First-principles data

NiPt7Al4 (space group Pm) by r²SCAN => isotropic aggregate VS 2.083 km s⁻¹, elastic Debye temperature θD 288.4 K